Calculations on gaseous Ru(C4H6)(CO) (name: (butadiene)(carbonyl)ruthenium) with binary-encounter-Bethe (BEB) theory on Hartree-Fock orbitals with an ωB97M-V threshold (remark: not checked against measurements) yield a total EI cross section (8 eV) of 0.0623 Å².

With binary-encounter-Bethe (BEB) theory on G0W0 levels//ωB97X-D3(BJ), we obtain for gaseous Ta(OH) (name: hydroxotantalum) (remark: not checked against measurements) a total EI cross section (8 eV) of 0.774 Å², a total EI cross section (10 eV) of 2.24 Å², a total EI cross section (12 eV) of 3.45 Å², a total EI cross section (15 eV) of 4.92 Å², a total EI cross section (20 eV) of 6.73 Å² and a total EI cross section (30 eV) of 8.55 Å².

With binary-encounter-Bethe (BEB) theory on G0W0 levels//ωB97X-D3(BJ), we obtain for gaseous Rh(EtCp)(cod) (name: (1,5-cyclooctadiene)(ethylcyclopentadienyl)rhodium) (remark: not checked against measurements) a total EI cross section (8 eV) of 0.340 Å², a total EI cross section (10 eV) of 2.00 Å², a total EI cross section (12 eV) of 4.49 Å², a total EI cross section (15 eV) of 10.2 Å², a total EI cross section (20 eV) of 20.6 Å² and a total EI cross section (30 eV) of 35.2 Å².

Calculations on gaseous CoCp(PMe3) (name: (cyclopentadienyl)(trimethylphosphine)cobalt) with binary-encounter-Bethe (BEB) theory on G0W0 levels//ωB97X-D3(BJ) (remark: not checked against measurements) yield a total EI cross section (8 eV) of 0.495 Å², a total EI cross section (10 eV) of 1.62 Å², a total EI cross section (12 eV) of 2.91 Å², a total EI cross section (15 eV) of 6.02 Å², a total EI cross section (20 eV) of 12.4 Å² and a total EI cross section (30 eV) of 21.7 Å².

With binary-encounter-Bethe (BEB) theory on G0W0 levels//ωB97X-D3(BJ), we obtain for gaseous In(dmp) (name: (3-dimethylaminopropyl)indium) (remark: not checked against measurements) a total EI cross section (8 eV) of 0.620 Å², a total EI cross section (10 eV) of 1.56 Å², a total EI cross section (12 eV) of 2.64 Å², a total EI cross section (15 eV) of 5.01 Å², a total EI cross section (20 eV) of 9.58 Å² and a total EI cross section (30 eV) of 16.2 Å².

Calculations on gaseous Ni(CO)2(PMe3) (name: dicarbonyl(trimethylphosphine)nickel) with binary-encounter-Bethe (BEB) theory on G0W0 levels//ωB97X-D3(BJ) (remark: not checked against measurements) yield a total EI cross section (8 eV) of 0.201 Å², a total EI cross section (10 eV) of 0.914 Å², a total EI cross section (12 eV) of 1.69 Å², a total EI cross section (15 eV) of 3.31 Å², a total EI cross section (20 eV) of 8.05 Å² and a total EI cross section (30 eV) of 15.3 Å².

Calculations on gaseous SiH2(NsBu2) (name: (di-sec-butylamido)dihydridosilicon) with binary-encounter-Bethe (BEB) theory on G0W0 levels//ωB97X-D3(BJ) (remark: not checked against measurements) yield a total EI cross section (8 eV) of 0.170 Å², a total EI cross section (10 eV) of 0.657 Å², a total EI cross section (12 eV) of 1.38 Å², a total EI cross section (15 eV) of 4.44 Å², a total EI cross section (20 eV) of 11.3 Å² and a total EI cross section (30 eV) of 21.2 Å².

Calculations on gaseous NiF(iPr-amd) (name: (N,N'-diisopropylacetamidinato)fluoronickel) with binary-encounter-Bethe (BEB) theory on Hartree-Fock orbitals with an ωB97M-V threshold (remark: not checked against measurements) yield a total EI cross section (8 eV) of 0.0223 Å², a total EI cross section (10 eV) of 0.385 Å², a total EI cross section (12 eV) of 0.761 Å², a total EI cross section (15 eV) of 2.27 Å², a total EI cross section (20 eV) of 7.32 Å² and a total EI cross section (30 eV) of 15.6 Å².

Calculations on gaseous Ir(allyl)2 (name: bis(allyl)iridium) with binary-encounter-Bethe (BEB) theory on G0W0 levels//ωB97X-D3(BJ) (remark: not checked against measurements) yield a total EI cross section (8 eV) of 0.103 Å², a total EI cross section (10 eV) of 1.21 Å², a total EI cross section (12 eV) of 2.91 Å², a total EI cross section (15 eV) of 5.96 Å², a total EI cross section (20 eV) of 11.3 Å² and a total EI cross section (30 eV) of 18.6 Å².

Calculations on gaseous TiCp2 (name: bis(cyclopentadienyl)titanium) with binary-encounter-Bethe (BEB) theory on G0W0 levels//ωB97X-D3(BJ) (remark: not checked against measurements) yield a total EI cross section (8 eV) of 0.372 Å², a total EI cross section (10 eV) of 1.63 Å², a total EI cross section (12 eV) of 3.37 Å², a total EI cross section (15 eV) of 6.73 Å², a total EI cross section (20 eV) of 12.8 Å² and a total EI cross section (30 eV) of 21.3 Å².

With binary-encounter-Bethe (BEB) theory on G0W0 levels//ωB97X-D3(BJ), we obtain for gaseous Hf(OEt) (name: ethoxohafnium) (remark: not checked against measurements) a total EI cross section (8 eV) of 1.27 Å², a total EI cross section (10 eV) of 2.75 Å², a total EI cross section (12 eV) of 4.03 Å², a total EI cross section (15 eV) of 5.86 Å², a total EI cross section (20 eV) of 8.70 Å² and a total EI cross section (30 eV) of 12.1 Å².

With binary-encounter-Bethe (BEB) theory on G0W0 levels//ωB97X-D3(BJ), we obtain for gaseous Co(CO)(NO)(N2) (name: carbonyl(dinitrogen)(nitrosyl)cobalt) (remark: not checked against measurements; spin-contaminated) a total EI cross section (8 eV) of 0.00830 Å², a total EI cross section (10 eV) of 0.433 Å², a total EI cross section (12 eV) of 1.02 Å², a total EI cross section (15 eV) of 1.83 Å², a total EI cross section (20 eV) of 3.85 Å² and a total EI cross section (30 eV) of 7.71 Å².